crystal; space group; theory; crystallographic density Dx [g/cm³]; signed distance to the hull of all other phases (positive above) [meV per atom]; cohesive energy per atom [eV atom⁻¹]; DOS(EF) [per eV per atom]
Au2Zn; I4/mmm; r2SCAN meta-GGA; 15.64; 7; 2.94; 0.25